DFT results

With r2SCAN meta-GGA, we obtain for Li3PSe4 in Pmn21 (at 1.5 GPa) a static dielectric constant of 6.6.
With r2SCAN meta-GGA, we obtain for ZnSnSb2 in I-42d (-3% uniaxial strain along [110], other dimensions held) a ⟨d_NN⟩ of 2.656 Å, a shortest Sb–X distance (X in the first shell) of 2.607 Å and a maximum distance from Sb to its first-shell neighbors of 2.820 Å.
Calculations on BaNiBr6 in R-3m with GGA-PBEsol (remark: without LO-TO splitting) yield a highest optical phonon frequency at Γ of 257 cm^-1.
With r2SCAN meta-GGA, we obtain for ZnZrNi2 in P4/mmm (on the lattice of MgZrNi2) a calculated bandgap of 0.00 eV.
With MGGAC, we obtain for Al2PBi in Pmc21 a calculated E_g^dir of 1.212 eV.
With r2SCAN meta-GGA, we obtain for Ba4SeTe3 in Pmmm (under biaxial strain of -2.4% in the (001) plane, other dimensions fixed) a static dielectric constant of 11.5.
Calculations on TiZrInGa in P4mm with r2SCAN meta-GGA yield a DOS within ~0.2 eV of E_F of 0.660 states/eV per atom, a mean carrier speed at the Fermi energy of 3.785 10⁵ m/s, an unscreened plasma energy averaged over polarisation directions of 4.158 eV, a ħω_p,ab of 4.747 eV, a ħω_p,c of 2.605 eV and a direction-averaged ρλ of 13.63 10⁻¹⁶ Ω m².
Calculations on CdHgZn3S3Te2 in Cm with GGA-PBEsol yield a formation enthalpy of -0.49 eV/atom.
With MACE-MPA-0 (machine-learned potential), we obtain for Mg2HgZnTe4 in Pmm2 (under biaxial strain of +1.6% in the (100) plane, other dimensions fixed) an E(ε) − E(0) of 4.576 meV per atom and an average in-plane stress (σ_xx + σ_yy)/2 (tensile > 0) of 1.304 GPa.
With r2SCAN meta-GGA, we obtain for Mn2Fe2HfZrSi4 in C222 a DOS within ~0.2 eV of E_F of 0.407 states/eV per atom, a spin polarisation of the electronic states near the Fermi level of 25.74 % and a largest local spin magnetic moment μ_spin of 2.821 μB.
Calculations on Ru5CoAl6 in P4/mmm with r2SCAN meta-GGA yield a volumetric mass density of 7.744 g/cm³, a ⟨d_NN⟩ of 2.559 Å, an a of 2.962 Å, a unit cell dimension c of 17.75 Å and a ⟨d_NN⟩ (Co site, 14-fold coordination) of 2.696 Å.
With GGA-PBEsol, we obtain for Cs3NaTe in Pm-3m a V/N of 78.1 Å³ per atom.
With GGA-PBEsol, we obtain for Ga3P2As in P3m1 (-1.5% biaxial strain parallel to (0001)) (remark: without LO-TO splitting) a highest optical phonon frequency at Γ of 371 cm^-1.
Calculations on NaAgGa2S4 in I-4 with HSE06 hybrid DFT yield a calculated E_g^dir of 2.927 eV.
With rev-vdW-DF2, we obtain for Co2Pt8ZnCd in I4/mmm (at 5 GPa) a DOS within ~0.4 eV of E_F of 0.855 states/eV per atom, a spin polarisation of the electronic states near the Fermi level of -25.91 % and a largest local spin magnetic moment μ_spin of 1.925 μB.
Calculations on Ni3Zn3Ga in R-3m with HISS (remark: without LO-TO splitting) yield a highest optical phonon frequency at Γ of 284 cm^-1.